Simulation summary

| formula | symmetry | system | functional | remark | result |
|---|---|---|---|---|---|
| Ni5Al3 | Cmmm | randomly placed Al vacancies, 6.2 per 100 lattice sites, or 17% of the Al sites, begun with parallel moments | PBEsol | - | rough share of the projected density of states at the Fermi level (on Al) 3 %; rough share of the projected density of states at the Fermi level (on Ni) 97 % |
| HfO₂(-111) (monoclinic, clean surface) | - | one impact of a neutral 25 eV F atom, normally incident, aimed 0.80 Å from O at depth 1.2 Å and 1.59 Å from Hf at depth 1.2 Å, substrate temperature 0 K, depths relative to the highest substrate atom, negative above it | r2SCAN molecular dynamics | one trajectory, not a mean | kinetic energy of the slab (at 22.1 fs) 7.68 eV; kinetic energy of the slab (at 29.5 fs) 11.71 eV; kinetic energy of the slab (at 52 fs) 15.14 eV; kinetic energy of the slab (at 120.3 fs) 11.65 eV; kinetic energy of the slab (at 194.5 fs) 10.39 eV; kinetic energy of the slab (at 276.8 fs) 8.69 eV |